Calculations on the (11-20) surface plane of V6Mo in R-3, rhombohedral (16.7 Å film) with LDA (VWN) yield a density of electronic states g(E) within roughly 0.2 eV on either side of the Fermi level of 1.500 states/eV per atom.

Calculations on the (11-20) surface of HgSbAs in P3m1 (15.8 Å film) with BEEF-vdW yield a density of electronic states g(E) within roughly 0.2 eV on either side of the Fermi level of 0.126 states/eV per atom.

Calculations on TiNbRu3Al in Amm2, orthorhombic with r²SCAN-L yield a density of electronic states g(E) within roughly 0.2 eV on either side of the Fermi level of 0.197 states/eV per atom.

Calculations on a (010) film of VRh5 (about 11 Å thick, with Ir for the outermost Rh) with DFT-LDA yield a density of electronic states g(E) within roughly 0.2 eV on either side of the Fermi level of 0.958 states/eV per atom.

With HSE06 hybrid DFT, we obtain for the (0001) surface plane of Ta2Mo5 in R-3m, rhombohedral (6.4 Å film) (remark: doubtful) a density of electronic states g(E) within roughly 0.2 eV on either side of the Fermi level of 0.639 states/eV per atom.

With r²SCAN+rVV10, we obtain for the (100) surface plane of Co3Pd in I4/mmm, tetragonal (7.2 Å film) a density of electronic states g(E) within roughly 0.2 eV on either side of the Fermi level of 0.744 states/eV per atom, a spin polarisation of the electronic states near the Fermi level of -69.98 % and a largest single-site spin moment (m_max) of 2.132 μB.

Calculations on the (110) surface of Ba2YMoO6 in Fm-3m (11.8 Å film) with BEEF-vdW yield a density of electronic states g(E) within roughly 0.2 eV on either side of the Fermi level of 0.555 states/eV per atom.

Calculations on the (100) surface plane of HfCoSi3 in Cmmm, orthorhombic (7.6 Å film) with HSE06 hybrid DFT yield a density of electronic states g(E) within roughly 0.2 eV on either side of the Fermi level of 0.436 states/eV per atom.

With DFT (PBEsol), we obtain for the (110) surface plane of Pt2PdCu3 in P4/mmm, tetragonal (7.7 Å film) (remark: doubtful) a density of electronic states g(E) within roughly 0.2 eV on either side of the Fermi level of 1.097 states/eV per atom.

With DFT (PBEsol), we obtain for the (010) surface plane of MgY3Ir2RhZn2 in Amm2, orthorhombic (6.2 Å film) a density of electronic states g(E) within roughly 0.2 eV on either side of the Fermi level of 0.579 states/eV per atom.

Calculations on Zr3Pt2PdZn3 in P-62m, hexagonal with DFT (PBEsol) yield a density of electronic states g(E) within roughly 0.2 eV on either side of the Fermi level of 0.627 states/eV per atom, a VRH shear modulus G of 41.78 GPa, an E_Hill of 114.9 GPa, an elastic constant C11 of 227.2 GPa, an elastic constant C12 of 122.8 GPa and an elastic constant C13 of 143.8 GPa.

Calculations on the (10-10) surface plane of Nb3W2Mo4 in P-3m1, trigonal (7.8 Å film) with DFT (PBEsol) yield a density of electronic states g(E) within roughly 0.2 eV on either side of the Fermi level of 0.916 states/eV per atom.

With vdW-DF, we obtain for Zr3NbC2N2 in R-3m, rhombohedral a density of electronic states g(E) within roughly 0.2 eV on either side of the Fermi level of 0.323 states/eV per atom.

With r2SCAN meta-GGA, we obtain for the (10-11) surface plane of hcp Al in P63/mmc, hexagonal (6.5 Å film) a density of electronic states g(E) within roughly 0.2 eV on either side of the Fermi level of 0.412 states/eV per atom.

Calculations on the (010) surface plane of NbVMo2B4 in Amm2, orthorhombic (6.3 Å film) with r2SCAN meta-GGA yield a density of electronic states g(E) within roughly 0.2 eV on either side of the Fermi level of 0.594 states/eV per atom.

With DFT-LDA, we obtain for the (110) surface plane of YSc4 in I4/m, tetragonal (20.7 Å film) a density of electronic states g(E) within roughly 0.2 eV on either side of the Fermi level of 1.998 states/eV per atom.

Calculations on the (110) surface plane of Mg2ScZn in P4mm, tetragonal (17.8 Å film) with r²SCAN-L yield a density of electronic states g(E) within roughly 0.2 eV on either side of the Fermi level of 0.715 states/eV per atom.

With DFT (PBEsol), we obtain for the (110) surface of SrCa5Zn4 in P4/mmm (7.8 Å film) a density of electronic states g(E) within roughly 0.2 eV on either side of the Fermi level of 0.906 states/eV per atom.

With HSE12, we obtain for MgTiZn2 in Fm-3m, cubic a density of electronic states g(E) within roughly 0.2 eV on either side of the Fermi level of 0.356 states/eV per atom and a mean Fermi velocity ⟨vF⟩ of 5.393 10⁵ m/s.

With HSE06 hybrid DFT, we obtain for ScTi4In5 in P4/mmm, tetragonal (remark: doubtful) a density of electronic states g(E) within roughly 0.2 eV on either side of the Fermi level of 0.308 states/eV per atom, a spin polarisation of the electronic states near the Fermi level of 27.88 % and a largest single-site spin moment (m_max) of 1.258 μB.

With r2SCAN meta-GGA, we obtain for Sr2PdAg in Fm-3m a density of electronic states g(E) within roughly 0.2 eV on either side of the Fermi level of 0.503 states/eV per atom and a mean Fermi velocity ⟨vF⟩ of 6.431 10⁵ m/s.

With HSE06 hybrid DFT, we obtain for RuCo3 in P-3m1, trigonal a density of electronic states g(E) within roughly 0.2 eV on either side of the Fermi level of 0.446 states/eV per atom, a spin polarisation of the electronic states near the Fermi level of -20.37 % and a largest single-site spin moment (m_max) of 2.182 μB.

Calculations on Zr4Zn3Al in P4/mmm, tetragonal with DFT (PBEsol) yield a density of electronic states g(E) within roughly 0.2 eV on either side of the Fermi level of 0.727 states/eV per atom, a VRH shear modulus G of 44.13 GPa, an E_Hill of 117.0 GPa, an elastic constant C11 of 138.3 GPa, an elastic constant C12 of 89.86 GPa and an elastic constant C13 of 102.8 GPa.

With DFT-LDA, we obtain for the (11-20) surface plane of La2AgSi3 in P-6m2, hexagonal (8.4 Å film) (remark: doubtful) a density of electronic states g(E) within roughly 0.2 eV on either side of the Fermi level of 0.642 states/eV per atom.